We ran N12 on tetragonal CaIn₆Sn in #123 (remark: doubtful) and found that its electronic DOS in a window of about ±0.4 eV centered on the Fermi energy is 0.432 states/eV per atom.
When a neutral C interstitial (Cᵢ) in monoclinic TaWMo₂N₄ in #5 (24-atom cell, from the pure elements) is calculated with hybrid DFT (HSE06) (remark: doubtful: it includes the strain energy of another functional's geometry), the formation energy E_f is 2.94 eV.
When orthorhombic SrRh₂Ga₂ in #67 is calculated with DFT (LDA), the electronic DOS in a window of about ±0.4 eV centered on the Fermi energy is 0.410 states/eV per atom.
We ran DFT (r2SCAN) on the (001) face of cubic uranium dodecaboride (UB₁₂) in #225 (7.4 Å film) and found that its work function is 5.22 eV. In experiments on UB12 (Fm-3m), the work function is 2.96 eV (298 K).
We ran DFT-PBEsol on neutral antisite Ti on the Ir sublattice (Ti_{Ir}) in tetragonal ZrTiIr₂Co₂Zn₂ in #115 (32-atom cell) and found that its electronic DOS in a window of about ±0.4 eV centered on the Fermi energy is 0.501 states/eV per atom, its spin polarization around the Fermi energy is 7.59 %, its total spin magnetic moment of the cell is 0.972 Bohr magnetons and its max. atomic spin moment ms is 0.465 Bohr magnetons.
When orthorhombic Nb₃MoCN₂ in #71 is calculated with HISS, the computed band-gap energy is 0.00 eV.
When trigonal Ga₄NP₂Sb in #156 is calculated with hybrid DFT (HSE06), the electronic DOS in a window of about ±0.4 eV centered on the Fermi energy is 0.074 states/eV per atom.
When Zr at the Ac position (Zr_{Ac}) in orthorhombic AcScO₃ in #74 (1 in 8) is calculated with DFT (LDA), the total spin magnetic moment of the cell is 0.995 Bohr magnetons.